r2SCAN+rVV10//rev-vdW-DF2 predicts that CH2C* → CH2* + C* on Ru(0001) (remark: not checked against measurements) has an energy of reaction with all species adsorbed separately of 0.07 eV.